Computed values

r2SCAN+rVV10 gives HfCl4 adsorbed on a free monolayer of h-BN (coverage 0.74 per nm², intact) a minimum nonbonded Cl(ads)···B(surf) distance of 3.42 Å and a largest Δr(Hf–Cl) upon adsorption of 0.003 Å.